Within LDA, P on the B site in hR24-WB3 (1 out of 24) is found to have a density of states within about 0.4 eV of the Fermi level of 0.173 states/eV per atom.

Within LDA, CrRh4Ga3 in R-3m is found to have a density of states within about 0.4 eV of the Fermi level of 0.588 states/eV per atom, a spin polarisation near the Fermi level of 59.47 % and a largest spin moment on one atom of 2.945 μB.

La2IrIn8 in P4/mmm was studied in PBEsol, where its density of states within about 0.4 eV of the Fermi level equals 0.407 states/eV per atom.

Cu on the Ag site (next to 6 Ag, 4 Au and 2 Pt) in PtAuAg2 in Pmm2 (1 out of 16) was studied in PBEsol, where its density of states within about 0.4 eV of the Fermi level equals 0.385 states/eV per atom.

BaCaTa2O6 in P4/mmm was studied in vdW-DF3-opt1, where its density of states within about 0.4 eV of the Fermi level equals 0.247 states/eV per atom.

Ca3Mg2Ga in C2/m was studied in r2SCAN, where its density of states within about 0.4 eV of the Fermi level equals 0.652 states/eV per atom.

Within HISS, Zr on the Ca site (site 2 of 3) in SrCa5Mg4 in P4/mmm (1 out of 20) is found to have a density of states within about 0.4 eV of the Fermi level of 0.735 states/eV per atom.

A neutral Ag vacancy (12-fold site) in Ag4CuIn in P4/mmm (24-atom cell) was studied in LDA, where its density of states within about 0.4 eV of the Fermi level equals 0.319 states/eV per atom.